compound & symmetry & system & theory & result \\
\hline
Ag₂MgSiS₄ & Pc & - & hybrid DFT (HSE06) & calculated energy band gap 3.17 eV \\
Na2(O2)Br & C2/c & - & r²SCAN+rVV10 & formation energy from the elements -1.25 eV atom⁻¹ \\
Zr4CuO2 & Cmcm & (131) surface & DFT (r2SCAN) & surface energy 1.72 J/m² \\
chalcopyrite BeGeP₂ & - & - & Boltzmann equation in r²SCAN & off-diagonal share of the lattice thermal conductivity at 300 K from r2SCAN Boltzmann transport 0.36 %; lattice thermal conductivity anisotropy ratio κ_max/κ_min at 300 K (BTE, r2SCAN) 1.05; r2SCAN BTE phonon thermal conductivity κph in the direction of poorest heat conduction at 300 K 66.55 W/m·K; average phonon linewidth-to-frequency ratio at 300 K from the Boltzmann transport equation with r2SCAN 0.21 %; average κL at 300 K (BTE, r2SCAN) 67.73 W/m·K; mean phonon thermal conductivity κph at 300 K and 20 nm grain size calculated with the r2SCAN functional 6.74 W/m·K \\
Sc₁₁Os₄ & Fm3̄m & - & DFT (r2SCAN) & width of the hyperbolic energy window 0.00 eV; C* (CIE L*C*h) 2; lightness in CIE L*a*b* colour space 74.8; color coordinate a* -1; b* (yellowness/blueness) -2; smallest principal value of ħω_p 1.64 eV \\
CaPbTi₂O₆ & Pmc2₁ & - & DFT (r2SCAN) & modulus of rigidity 63 GPa; Young modulus 162 GPa \\
BaCuCdF7 & P21/c & - & r²SCAN+U & mean atomic volume 13.8 A^3/atom \\
ScNbN₂ & P6₃/mmc & - & hybrid DFT (HSE06) & calculated minimum vertical gap between the valence and conduction bands 0.42 eV; bandgap calculated with spin–orbit coupling (SOC) 0.37 eV \\
Zr₅GaSb₃ & P6₃/mcm & - & DFT (r2SCAN) & modulus of rigidity 75 GPa; Young modulus 186 GPa \\
AgZn₂GaSe₄ & I4̄2m & - & hybrid DFT (HSE06) & calculated energy band gap 1.88 eV \\
Ba₃LaTl₄ & P4/mmm & (110)-oriented surface & DFT (r2SCAN) & E_vac − EF 2.90 eV \\
K₄BeP₂ & R3̄m & - & DFT (r2SCAN) & calculated density 1.68 g/cm³; energy relative to competing phases -64 meV atom⁻¹; atomisation energy per atom 2.52 eV atom⁻¹ \\